crystal	symmetry	method	elastic modulus C44 [GPa]	ν (Hill average)	longitudinal wave velocity of the polycrystalline aggregate [km s⁻¹]	v_t (polycrystal) [km s⁻¹]	Debye temperature from elastic constants [K]
Co3Fe2Mn2	R3m	SevenNet-0 (machine-learned potential)	40.00	0.387	6.615	2.836	428.4